## bare Cu(111) surface, reaction [CH2O3S]H* + RuO4 → [CH2O3S]ORuO2(OH)* at a full inhibitor layer of methanesulfonic acid (bound by MeSO3H → CH3SO3* + ½ H2; 5.4 per nm²), cell footprint 1.48 nm², gas pressure set to 10 Pa
transition-state theory on r2SCAN+rVV10 results
remark: not checked against measurements; an unconfirmed saddle; the reference layer relaxed to a lower form; with estimated vibrations
log10(k_−1/s⁻¹) for the reverse step at 250 °C: -5.8
log10 of the fraction of impinging molecules that react at 250 °C: -11.5

## bare Ru(0001) surface, reaction C2H3O2* + H2O → AcOH + OH* at a full inhibitor layer of acetic acid (bound by AcOH → C2H3O2* + ½ H2; 7.6 per nm²), cell footprint 1.57 nm², gas pressure set to 10 Pa
transition-state theory on rev-vdW-DF2//r2SCAN+rVV10 results
remark: r2SCAN+rVV10 missed its lab check on layers' densities and losses
log10(k_−1/s⁻¹) for the reverse step at 250 °C: 12.7
activation energy from the local Arrhenius slope for gaseous product desorption at 250 °C: 0.65 eV
common logarithm of k_des in s⁻¹ for the volatile product at 250 °C: 12.9
log10 of the fraction of impinging molecules that react at 250 °C: -11.4